First-principles data

## sodium palladium chromium fluoride (Na₂PdCrF₇) [Imma, #74]
PBE+U results
calculated gap between occupied and unoccupied bands at the sampled k-points (may overestimate the band gap, reported as 0 below 0.1 eV): 0.79 eV

## Cs3CuCoO4 [Cmcm]
PBE+U results
calculated gap between occupied and unoccupied bands at the sampled k-points (may overestimate the band gap, reported as 0 below 0.1 eV): 0.39 eV